First-principles data

With rev-vdW-DF2, we obtain for litharge (PbO) a hole mass (harmonic mean over directions) of 3.061 m_e.

With rVV10, we obtain for In4AlP5 [Imm2] (-1.6% biaxial strain in the (100) plane) a hole mass (harmonic mean over directions) of 0.165 m_e.

With DFT-LDA, we obtain for Hg3Mg2O5 [Imm2, orthorhombic] (remark: doubtful: the gap is so narrow that the bands may be inverted) a hole mass (harmonic mean over directions) of 3.432 m_e.

Calculations on GaBO2S [Ima2, orthorhombic] ([010]–[001] shear strain: +1.2%) with r2SCAN meta-GGA (remark: doubtful) yield a hole mass (harmonic mean over directions) of 3.090 m_e.

With optB88-vdW, we obtain for AlKRb2F6 [Fm-3m, cubic] (remark: doubtful) a hole mass (harmonic mean over directions) of 6.509 m_e.

Calculations on CdPO3 [R3, rhombohedral] ([0001] axis strained by +2.4%, remaining dimensions unchanged) with DFT-LDA (remark: doubtful) yield a hole mass (harmonic mean over directions) of 5.138 m_e.

With revTPSS, we obtain for Ge8S3Se3Te2 [Pm, monoclinic] a hole mass (harmonic mean over directions) of 0.316 m_e.

Calculations on half-Heusler PtScSb with DFT (PBE) yield a hole mass (harmonic mean over directions) of 0.205 m_e, a shear modulus (Hill average) of 53.44 GPa, a Young's modulus (Hill average) of 138.4 GPa, an elastic constant C11 of 169.9 GPa and an elastic constant C12 of 83.65 GPa.

With DFT (PBE), we obtain for AlGaSb2 [R3m, rhombohedral] (-3% [11-20] uniaxial strain) (remark: doubtful) a hole mass (harmonic mean over directions) of 0.086 m_e.

Calculations on Ti2N2O [Cmc21] with DFT (PBE) (remark: doubtful) yield a hole mass (harmonic mean over directions) of 1.850 m_e.

Calculations on Sn3N4 [I-43d] with r2SCAN meta-GGA (remark: doubtful) yield a hole mass (harmonic mean over directions) of 1.329 m_e.

Calculations on CSiO4 [C2221, orthorhombic] with PBE+D3(BJ) yield a hole mass (harmonic mean over directions) of 2.012 m_e.

Calculations on YAlN2 [P4/mmm] with DFT (PBEsol) yield a hole mass (harmonic mean over directions) of 0.224 m_e, a shear modulus (Hill average) of 139.9 GPa, a Young's modulus (Hill average) of 335.6 GPa, an elastic constant C11 of 376.3 GPa and an elastic constant C12 of 76.30 GPa.

Calculations on Al2GaPAs2 [P3m1, trigonal] ([0001] axis strained by +1.5%, remaining dimensions unchanged) with DFT (PBE) yield a hole mass (harmonic mean over directions) of 0.173 m_e, an energy relative to the unstrained cell of 2.168 meV/atom and a uniaxial stress, positive in tension of 2.092 GPa.

Calculations on Ca4NSbBr2 [I-4m2, tetragonal] (at 3 GPa) with optB86b-vdW (remark: doubtful) yield a hole mass (harmonic mean over directions) of 0.840 m_e.

With DFT (PBEsol), we obtain for BiAgCs2Br6 double perovskite (-0.75% [111] uniaxial strain) a hole mass (harmonic mean over directions) of 0.346 m_e, an energy relative to the unstrained cell of 0.131 meV/atom and a uniaxial stress, positive in tension of -0.149 GPa.